| Crystal | Symmetry | System | Functional | Remark | Result |
|---|---|---|---|---|---|
| V3Rh7 | C2/m | - | r2SCAN meta-GGA | - | electronic density of states near the Fermi level (within about 0.2 eV) 0.756 states/eV per atom |
| zirconium titanium nitride ZrTiN | Pmmn, No. 59 | (100) slab, 9.5 Å film | DFT (PBEsol) | - | electronic density of states near the Fermi level (within about 0.2 eV) 0.811 states/eV per atom |
| intermetallic TaIrCo | P6_3/mmc, No. 194 | (10-10) slab, 14.6 Å film | HISS+SOC | - | electronic density of states near the Fermi level (within about 0.2 eV) 0.325 states/eV per atom |
| scandium tin nitride Sc6Sn2N | Fm-3m, No. 225 | (111) slab, 15.4 Å film | HSE06 hybrid DFT | - | electronic density of states near the Fermi level (within about 0.2 eV) 0.872 states/eV per atom |
| MoRuAl4 | Cmmm | - | LDA (VWN) | - | electronic density of states near the Fermi level (within about 0.2 eV) 0.904 states/eV per atom |
| intermetallic Co3PtNi2 | - | (001) slab, about 10 Å thick, with Cu for the outermost Co | DFT (PBEsol) | - | electronic density of states near the Fermi level (within about 0.2 eV) 1.131 states/eV per atom; maximum site-projected spin moment 1.788 μ_B |
| intermetallic Hf2Au3 | I4/mmm, No. 139 | (110) slab, 4.9 Å film | r2SCAN meta-GGA | - | electronic density of states near the Fermi level (within about 0.2 eV) 0.800 states/eV per atom |
| intermetallic PdAl | - | (110) slab, about 10 Å thick | rMS-RPBEl | - | electronic density of states near the Fermi level (within about 0.2 eV) 0.422 states/eV per atom |
| yttrium rhodium arsenide YRh2As2 | P4/nmm, No. 129 | (100) slab, 8.3 Å film | MS1 | - | electronic density of states near the Fermi level (within about 0.2 eV) 0.468 states/eV per atom |
| W2VGe3Si3 | I4mm, No. 107 | (110) slab, 9.1 Å film | vdW-DF-cx | - | electronic density of states near the Fermi level (within about 0.2 eV) 0.702 states/eV per atom |
| Ti2W | P21/m | - | N12 | - | electronic density of states near the Fermi level (within about 0.2 eV) 1.490 states/eV per atom |
| Mo2Ru4CuAl | R-3m | (11-20) surface, 4.3 Å film | r2SCAN meta-GGA | - | electronic density of states near the Fermi level (within about 0.2 eV) 0.895 states/eV per atom |
| IrNi | I41/amd | (100) surface, 7.3 Å film | DFT (PBEsol) | - | electronic density of states near the Fermi level (within about 0.2 eV) 1.505 states/eV per atom |
| ordered YPt2In0.5Ga0.5 | P-3m1, No. 164 | (10-10) slab, 3.8 Å film | HISS+SOC | doubtful | electronic density of states near the Fermi level (within about 0.2 eV) 0.517 states/eV per atom |
| TaHf2S3Te3 | Cm, No. 8 | 2D sheet, 1 layer | rVV10 | - | electronic density of states near the Fermi level (within about 0.2 eV) 0.470 states/eV per atom |
| AuAsTe | C2/m | - | DFT (PBEsol) | - | electronic density of states near the Fermi level (within about 0.2 eV) 0.309 states/eV per atom |